Computed values

Calculations on CaO8P2Pb [C2/c, monoclinic] (lattice fixed to that of CaGeP2O8) with DFT-PBEsol yield a median of the optical transition energies of 9.745 eV.
Calculations on GaIn2SSe2 [P3m1, trigonal] with r2SCAN+D4 yield a directional harmonic mean hole mass ⟨1/m_h*⟩⁻¹ of 0.294 m_e.